Calculated properties

- Rh (111), bare, reaction MoO2Cl2 → MoOCl2* + O*, 0.99 nm² cell: r²SCAN+rVV10 (remark: r2SCAN+rVV10's magnetism here may be an artefact) Bader partial charge on the reacting Rh atom in the transition-state structure 0.05 e, Bader partial charge on the reacting Mo atom in the transition-state structure 1.79 e, Bader partial charge on the reacting O atom in the transition-state structure -0.80 e